Calculated properties

Task: estimate the MACE-MPA-0 (machine-learned potential) result for cubic perovskite SrNbO$_3$.
Answer: ΔH$_f$ -2.91 eV/atom

Task: estimate the r2SCAN meta-GGA result for GeSi$_{15}$ in Amm2 (+1.5% biaxial strain parallel to (010)).
Answer: cell volume per atom 20.7 Å^3/atom

Task: estimate the DFT-LDA result for GaBN$_2$ in P-6m2.
Answer: directional harmonic mean hole mass ⟨1/m$_h$*⟩⁻¹ 0.551 mₑ, VRH shear modulus G 36.12 GPa, VRH-averaged elastic modulus E 97.97 GPa, elastic constant C$_{11}$ 463.0 GPa and elastic constant C$_{12}$ 380.1 GPa

Task: estimate the revPBE result for MnSi$_2$ in Fm-3m (remark: doubtful: it includes the strain energy of another functional's geometry).
Answer: energy per atom referenced to the I4/mcm structure 163.8 meV per atom

Q: What does DFT (PBEsol) give for SrPd$_2$As$_2$ in P4/nmm (in the SrAu$_2$As$_2$ lattice)?
A: The average nearest-neighbor distance is 2.780 Å and the mean first-shell distance ⟨R⟩ for the Pd site is 2.619 Å.

Task: estimate the DFT (PBEsol) result for Co5AgSn2 in Amm2 (at 5 GPa).
Answer: cell volume per atom 12.9 Å^3/atom

Q: What does SCAN give for La2YLuO6 in P3m1?
A: The ΔH$_f$ is -3.80 eV/atom.

Task: estimate the DFT (PBEsol) result for Sc3Al2N5 in Immm (+1% biaxial strain in the (001) plane).
Answer: directional harmonic mean hole mass ⟨1/m$_h$*⟩⁻¹ 0.390 mₑ, energy relative to the unstrained structure 3.113 meV per atom and mean in-plane stress σ$_∥$ (positive = tensile) 5.004 GPa